Computed values

At the GFN1-xTB (tight binding) level, monoclinic ordered Ge0.5Si2.5N4 (Pm) (biaxial ε_∥ = +0.5%, (010) plane) shows a strain energy of 0.690 meV atom⁻¹ and a ⟨σ_∥⟩ (tension positive) of 1.901 GPa.
According to PET-OMat-S (machine-learned potential), rhombohedral Ta4Nb3C7 (R3m) (biaxial ε_∥ = +1%, (0001) plane) has a strain energy of 3.432 meV atom⁻¹ and a ⟨σ_∥⟩ (tension positive) of 4.845 GPa.
According to PET-OMat-S (machine-learned potential), orthorhombic ordered NiP0.5As0.5 (Amm2) (ε_[010] = +4.5%, uniaxial) has a strain energy of 11.03 meV atom⁻¹ and a σ_uniaxial (tensile > 0) of 6.153 GPa.
At the MACE-MPA-0 (machine-learned potential) level, rhombohedral ScBi2FeO6 (R3) (ε_[0001] = +1.2%, uniaxial) shows a strain energy of 0.842 meV atom⁻¹ and a σ_uniaxial (tensile > 0) of 1.644 GPa.
According to CHGNet 0.3.0 (machine-learned potential), trigonal ordered Mg0.5Zn0.5Te (P3m1) (biaxial ε_∥ = -1.2%, (0001) plane) has a strain energy of 1.232 meV atom⁻¹ and a ⟨σ_∥⟩ (tension positive) of -0.504 GPa.
At the DFT-PBE level, tetragonal ordered Cd0.5Hg0.5Se (P-4m2) (biaxial ε_∥ = -1%, (001) plane) shows a strain energy of 0.721 meV atom⁻¹ and a ⟨σ_∥⟩ (tension positive) of -0.392 GPa.
At the DFT-PBE level, CsRbO (F-43m) (-1% biaxial strain in the (001) plane) shows a strain energy of 1.121 meV atom⁻¹ and a ⟨σ_∥⟩ (tension positive) of -0.621 GPa.
According to MACE-MPA-0 (machine-learned potential), rhombohedral Ga2CS (R3m) (ε_[0001] = +2%, uniaxial) has a strain energy of 2.405 meV atom⁻¹ and a σ_uniaxial (tensile > 0) of 2.324 GPa.
At the DFT-PBEsol level, orthorhombic ordered Hf0.25Zr0.5Ti0.25O2 (C222) (biaxial ε_∥ = +3%, (001) plane) shows a strain energy of 13.06 meV atom⁻¹ and a ⟨σ_∥⟩ (tension positive) of 5.374 GPa.
According to SevenNet-0 (machine-learned potential), ε-FeSi (P213) (-4.5% uniaxial strain along [111], other dimensions held) has a strain energy of 20.73 meV atom⁻¹ and a σ_uniaxial (tensile > 0) of -14.60 GPa.
At the MACE-MPA-0 (machine-learned potential) level, orthorhombic Ca2Mg2OF6 (Pmmn) (biaxial ε_∥ = -1%, (001) plane) shows a strain energy of 1.213 meV atom⁻¹ and a ⟨σ_∥⟩ (tension positive) of -1.521 GPa.
At the DFT-PBE level, orthorhombic W2MoSi6 (C222) (biaxial ε_∥ = +2%, (001) plane) shows a strain energy of 12.58 meV atom⁻¹ and a ⟨σ_∥⟩ (tension positive) of 7.215 GPa.
At the PET-OMat-S (machine-learned potential) level, Fe2CoPd5 (P4/mmm) (-1.5% biaxial strain in the (100) plane) shows a strain energy of 6.002 meV atom⁻¹ and a ⟨σ_∥⟩ (tension positive) of -4.523 GPa.
At the MACE-MPA-0 (machine-learned potential) level, hexagonal AuNiSn2 (P-6m2) ((0001)-plane biaxial strain: -3.6%, cell clamped out of plane) shows a strain energy of 35.09 meV atom⁻¹ and a ⟨σ_∥⟩ (tension positive) of -8.378 GPa.
According to SevenNet-l3i5 (machine-learned potential), tetragonal Ba3ZrTi2O9 (P4mm) (biaxial ε_∥ = -2%, (001) plane) has a strain energy of 7.591 meV atom⁻¹ and a ⟨σ_∥⟩ (tension positive) of -4.074 GPa.
According to Stillinger-Weber (force field), an ultrathin sheet of WSeTe (uniaxial strain ε_yy = +2%, y in-plane and ⊥ shortest lattice vector) has a strain energy of 4.264 meV atom⁻¹ and a 2D uniaxial stress σ (positive in tension) of 2.010 N/m.
According to PET-OMAD-S (machine-learned potential), HfZrTi2O8 (P-4m2) (-1.6% biaxial strain in the (110) plane) has a strain energy of 3.941 meV atom⁻¹ and a ⟨σ_∥⟩ (tension positive) of -3.105 GPa.
According to MACE-MPA-0 (machine-learned potential), orthorhombic scandium monogermanide (Cmcm) (biaxial ε_∥ = +0.5%, (100) plane) has a strain energy of 0.519 meV atom⁻¹ and a ⟨σ_∥⟩ (tension positive) of 0.857 GPa.
At the PET-OMAD-S (machine-learned potential) level, Ga2NP (P3m1) (-1.5% biaxial strain in the (0001) plane) shows a strain energy of 4.766 meV atom⁻¹ and a ⟨σ_∥⟩ (tension positive) of -3.306 GPa.
According to revPBE, rhombohedral ordered Cd0.8Hg0.2Te (R3m) (biaxial ε_∥ = -0.8%, (0001) plane) has a strain energy of 0.878 meV atom⁻¹ and a ⟨σ_∥⟩ (tension positive) of -0.490 GPa.
At the PET-MAD-S 1.6 (machine-learned potential) level, rhombohedral zirconium germanate (R-3m) (applied [1-100]–[0001] shear of +1.2%) shows a strain energy of 0.110 meV atom⁻¹ and a shear stress of 0.153 GPa.
According to DFT-PBE, orthorhombic ordered Hf0.25Zr0.75O2 (Amm2) (uniaxial ε_[001] = -4.5%, ε_⊥ = 0) has a strain energy of 23.11 meV atom⁻¹ and a σ_uniaxial (tensile > 0) of -15.13 GPa.
According to rev-vdW-DF2, tetragonal ordered Ge0.75Si0.25 (P-4m2) (ε_[001] = +1%, uniaxial) has a strain energy of 0.680 meV atom⁻¹ and a σ_uniaxial (tensile > 0) of 0.953 GPa.
At the PET-OMAD-S+D3(BJ) (machine-learned potential) level, hexagonal ordered W0.5Mo0.5Se2 (P-6m2) (biaxial ε_∥ = +2.25%, (0001) plane) shows a strain energy of 14.04 meV atom⁻¹ and a ⟨σ_∥⟩ (tension positive) of 5.140 GPa.
According to DFT-PBE, monoclinic ordered Ba1.5Sr0.5OI2 (Cm) (ε_[010] = -1.2%, uniaxial) has a strain energy of 0.697 meV atom⁻¹ and a σ_uniaxial (tensile > 0) of -0.493 GPa.
At the SevenNet-0+D3(BJ) (machine-learned potential) level, monoclinic ordered Sn0.5Ge0.25Si0.25O2 (Pm) (biaxial ε_∥ = +1.5%, (001) plane) shows a strain energy of 4.254 meV atom⁻¹ and a ⟨σ_∥⟩ (tension positive) of 4.293 GPa.
At the PET-MAD-S 1.6 (machine-learned potential) level, an ultrathin sheet of ZrSnS2Se2 (strained +0.5% along both in-plane axes) shows a strain energy of 0.525 meV atom⁻¹ and an average in-plane stress σ_2D (+ tensile, − compressive) of 0.407 N/m.
According to DFT (LDA), monoclinic YGa2AlN4 (Pm) (biaxial ε_∥ = -2.4%, (001) plane) has a strain energy of 12.40 meV atom⁻¹ and a ⟨σ_∥⟩ (tension positive) of -6.716 GPa.
According to vdW-DF-cx, Mg4SeTe3 (P3m1) (+0.75% biaxial strain in the (0001) plane) has a strain energy of 0.658 meV atom⁻¹ and a ⟨σ_∥⟩ (tension positive) of 0.454 GPa.
According to r2SCAN+rVV10, hexagonal chromium diselenide (P6_3/mmc) ((0001)-plane biaxial strain: +2%, cell clamped out of plane) has a strain energy of 9.976 meV atom⁻¹ and a ⟨σ_∥⟩ (tension positive) of 4.091 GPa.
At the MACE-MPA-0 (machine-learned potential) level, an ultrathin sheet of Hf3TaS3Se5 (strained +2% along both in-plane axes) shows a strain energy of 7.126 meV atom⁻¹ and an average in-plane stress σ_2D (+ tensile, − compressive) of 1.386 N/m.
At the PBE+D3(BJ) level, Sn2PtS5Se (P3m1) (+0.5% uniaxial strain along [0001]) shows a strain energy of -0.012 meV atom⁻¹ and a σ_uniaxial (tensile > 0) of 0.133 GPa.